Calculated properties

AM05 run on CuAgBr2 in P-4m2, tetragonal (remark: doubtful: the cell and its end members may not have kept one structure) finished: ΔH_mix relative to AgBr (F-43m) and CuBr (F-43m) = 6.734 meV atom⁻¹